Simulation summary

Formula & Case & Method & Remark & Nearest-neighbour S–Cu spacing (minimum) [Å] & Bader-analysis charge state of the sulfur solute (negative = electrons gained) [e] & Normal expansion relative to the clean grain boundary [Å] \\
\hline
sulfur at a Σ3 (112)[1$\bar{1}$0] symmetrical tilt grain boundary in face-centered cubic copper & taking the place of copper atoms, 3.19 solute atoms per square nanometre & r2SCAN & the solute changed the boundary's structure & 2.42 & -0.75 & 0.19 \\